Simulation summary

With DFT (PBEsol), we obtain for V<sub>2</sub>Nb<sub>5</sub> (R-3m) a calculated bandgap energy of 0.00 eV.
With hybrid DFT (HSE06), we obtain for ScCu<sub>2</sub>GaO<sub>4</sub> (P-3m1) (at 4 GPa) a calculated bandgap energy of 2.65 eV.
With hybrid DFT (HSE06), we obtain for ordered HgSi<sub>0.25</sub>Ge<sub>0.75</sub>Te (P3m1) (-2.25% biaxial strain in the (0001) plane, other dimensions held) a calculated bandgap energy of 0.00 eV.
With DFT (r2SCAN), we obtain for ordered AlAs<sub>0.4</sub>Sb<sub>0.6</sub> (I-4m2) (+2% biaxial strain in the (001) plane) a calculated bandgap energy of 1.07 eV.
With DFT (PBEsol), we obtain for Cs<sub>2</sub>LiIrBr<sub>6</sub> (P-3m1) a calculated bandgap energy of 1.62 eV.
With PBEsol+DMFT, we obtain for Sc<sub>3</sub>Pd<sub>2</sub>Zn (P4/mmm) a calculated bandgap energy of 0.00 eV.
Calculations on RhCu<sub>5</sub> (P2/m) with HISS yield a calculated bandgap energy of 0.00 eV.
With DFT (LDA), we obtain for ordered In<sub>0.75</sub>Ga<sub>0.25</sub>Te<sub>0.5</sub>Se<sub>0.25</sub>S<sub>0.25</sub> (Cm) (+2.25% shear strain between [001] and [010]) a calculated bandgap energy of 0.33 eV.